MgHgSe2 in I-42d, (110) surface, 4.2 Å film by PBEsol → conduction band minimum below the vacuum level 3.89 eV
Pd2Ga2Al, slab cut parallel to the (10-10) plane, about 11 Å thick (on the ordered crystal's own axes), with Sn for the outermost Ga by PBEsol → work function Φ 4.53 eV